* Au$_4$N$_3$Br$_2$Cl (C2, #5), ε_[100] = -3%, uniaxial: DFT (PBE) volume 20.6 Å³ per atom
* MnCo$_2$ (P-3m1, #164): PET-OMAD-S (machine-learned potential) volume 10.0 Å³ per atom
* Ag$_2$CuSn (P3m1, #156), at p = 5 GPa: SevenNet-0 (machine-learned potential) volume 17.8 Å³ per atom
* Ni2InSn (Fm-3m): DFT (PBE) volume 15.9 Å³ per atom
* MgZnAl$_4$O$_8$ (F-43m, #216), +1.5% isotropic strain within the (111) plane: rigid-ion Morse (force field) volume 9.5 Å³ per atom
* ScB2N3 (Cm): MACE-MPA-0 (machine-learned potential) volume 10.6 Å³ per atom
* TiWO$_5$ (I4mm, #107), at p = 1.5 GPa: DFT (LDA) volume 16.9 Å³ per atom
* Ni2InSb (P21), at 4 GPa: DFT (PBE) volume 16.2 Å³ per atom